Calculated properties

D022 TaPd3 (No. 139); r²SCAN; incompressibility 231 GPa